We ran LDA on Ga$_3$As$_2$N$_5$ (I$\bar{4}$m2, No. 119) (remark: doubtful: it includes the strain energy of another functional's geometry) and found that its ΔE$_f$ is 0.01 eV atom⁻¹.
We ran PBE on Sr$_2$HgB$_2$O$_6$ (R$\bar{3}$m, No. 166) ((0001) in-plane biaxial strain of -2%) and found that its mean atomic volume is 13.2 A^3/atom.
We ran r²SCAN on InBN2 (P3m1) (remark: without LO-TO splitting) and found that its maximum zone-center phonon frequency (no LO-TO splitting) is 1148 cm-1.
We ran optB88-vdW on iron thiophosphate (FePS$_3$) (C2/m, No. 12) ((001) in-plane biaxial strain of -1.2%) (remark: not the ground state) and found that its magnetic moment is 0.00 Bohr magnetons per atom.
We ran r²SCAN on In$_6$P$_5$As (Cm, No. 8) and found that its ΔE$_f$ is -0.37 eV atom⁻¹.
When a sheet of HfSSe is calculated with LDA, the average in-plane Young's modulus of the sheet is 77.41 N/m.
When NiAgCu (P3m1, No. 156) is calculated with PET-OMat-S (machine-learned potential), the C$_{44}$ is 41.49 GPa, the Poisson's ratio (Voigt–Reuss–Hill average) is 0.339, the longitudinal acoustic velocity (polycrystalline average) is 4.604 km/s, the transverse elastic wave velocity in the polycrystal is 2.275 km/s and the Debye temperature derived from elastic moduli is 319.6 K.
When MgCd$_3$Zn$_3$O$_7$ (Cm, No. 8) is calculated with revPBE+D3, the theoretical band gap is 0.52 eV.